According to r²SCAN, the (24-1) surface of AcCu8In7O16 (C2/m) has an E$_{surf}$ of 0.73 J m-2.
At the r2SCAN+rVV10 level, CuBS2 (Pmc21) shows an atomic volume of 14.0 Å³ per atom.
According to HSE06 with spin-orbit coupling, ZnBe$_4$Te$_5$ (#82) has a ΔE$_g$ (smallest vertical gap minus band gap, HSE06 with SOC) of 0.77 eV and an E$_g$(HSE06) − E$_g$(HSE06+SOC) of 0.31 eV.
At the r²SCAN level, K$_5$Na$_{24}$ (#65) shows a heat of formation of 0.01 eV per atom.
According to r²SCAN, the (105) surface of TaW2Mo2 (P4/nmm) has an E$_{surf}$ of 3.26 J m-2.
According to r²SCAN, Ac$_4$Cu$_2$Te$_3$ (#12) has an atomic volume of 33.0 Å³ per atom.
According to r²SCAN, Co$_6$Ga$_2$N (#139) has a magnetic moment of 0.00 μB/atom.
According to r²SCAN, B$_7$AsP$_6$ (#5) has a heat of formation of -0.43 eV per atom.
At the r2SCAN+rVV10 level, W$_3$SbSe$_5$ (#8) shows an atomic volume of 21.0 Å³ per atom.
At the PBEsol level, RbLa4InTe4 (P2/m) shows a K$_0$ of 39 GPa.
At the derived from HSE06, and from the study of doping limits (r2SCAN+rVV10, against HSE06's band edges) level, NaLiAl3SbTe4 (P1) shows an energy difference between the n-type and p-type doping limits of 0.75 eV.
At the r2SCAN+rVV10 level, SbB$_3$O$_6$ (#19) (remark: with most of the surface rearranged) shows an area-weighted mean surface energy from the Wulff construction of 0.27 J m-2, a percentage of total facet area from the dominant form in the equilibrium morphology of 67 %, a flatness of the equilibrium crystal shape of 1.12, an elongation ratio of the Wulff shape of 1.28, an ECS sphericity of 0.83 and a formation energy of a 5 nm nanoparticle of -2.220 eV per atom.
At the r²SCAN level, V$_3$W$_{13}$SnBi (#107) shows a density ρ of 15.63 g cm⁻³, a cohesive energy of 6.83 eV per atom and a DOS at E$_F$ of 0.376 per eV per atom.
According to r²SCAN, NaRh$_2$Au$_2$In$_7$ (#35) has a heat of formation of -0.32 eV per atom.
According to HSE06, CdIn$_2$SnAs$_4$ (#121) has a calculated minimum direct energy gap of 0.34 eV and a calculated band gap including spin-orbit coupling of 0.24 eV.
According to r2SCAN+rVV10, the (10-1) surface of Ba2Sr2ZrW3O6N6 (C2) (remark: a learned potential puts a cut that couldn't be used 0.74 J/m² lower) has a CBM depth below vacuum (semi-local functional) of 2.98 eV and an ionization potential (semilocal DFT) of 4.00 eV.
According to HSE06, BaAc$_2$Al$_2$TiO$_9$ (#194) has a calculated band-gap energy of 4.28 eV.
According to r2SCANh, Al$_4$Si$_3$O$_{12}$ (#63) has a heat of formation of -3.11 eV per atom.
According to HSE06, Ac2O3 (R-3c) has a calculated band-gap energy of 4.34 eV.
At the r2SCAN+rVV10 level, Ag7Te4 (P4332) shows a heat of formation of 0.00 eV per atom.
At the r²SCAN level, Al4TiO8 (C2/m) shows a K$_0$ of 186 GPa.
According to r2SCAN+rVV10, Sr$_2$Bi$_2$HfTa$_2$O$_{12}$ (#7) has a shear modulus of 76 GPa and a Young's modulus (Y) of 181 GPa.
At the r²SCAN level, ScCoGe (P4/nmm) shows a density ρ of 6.12 g cm⁻³, an energy above the convex hull of competing phases of 39 meV per atom, a cohesive energy of 4.86 eV per atom and a DOS at E$_F$ of 0.35 per eV per atom.
According to r²SCAN, dipotassium peroxide (K$_2$O$_2$) (#64) has a density ρ of 2.44 g cm⁻³ and a cohesive energy of 3.03 eV per atom. Measurements on it find a density of 2.4 g/cm³.
At the r2SCAN+rVV10 level, Al$_4$BiSb$_3$ (#215) shows a heat of formation of -0.17 eV per atom.
At the r2SCAN+U level, Cs2FeAlO4 (F-43m) shows a calculated band-gap energy of 3.56 eV.
At the r2SCAN+U+rVV10 level, the (100) face of copper dioxide (CuO$_2$) (#14) shows an E$_{surf}$ of 0.47 J m-2.
According to r²SCAN, YHfN2 (P4/mmm) has a K$_0$ of 222 GPa.
At the r2SCAN+rVV10 level, BaTa26W20As4 (P4/mmm) shows a K$_0$ of 188 GPa.
According to r2SCAN+U, La$_{24}$V$_7$BO$_{48}$ (#6) has a heat of formation of -3.46 eV per atom.
At the r²SCAN level, TaRuTe$_4$ (#31) shows a shear modulus of 13 GPa and a Young's modulus (Y) of 34 GPa.
At the r²SCAN level, Ba3PbSn4O12 (R3m) shows a density ρ of 7.62 g cm⁻³, an energy above the convex hull of competing phases of 22 meV per atom and a cohesive energy of 5.04 eV per atom.